{"formula": "AgAuI₄Li₂", "sg": "I4̄2m, no. 121", "xc": "r2SCAN+rVV10", "effective hole mass parallel to the ab plane [mₑ]": 0.96, "hole effective mass along [001] [mₑ]": 1.5}
{"formula": "NbSe₄V₂", "sg": "C2/m, no. 12", "xc": "r²SCAN", "mean atomic volume [Å^3/atom]": 20.2}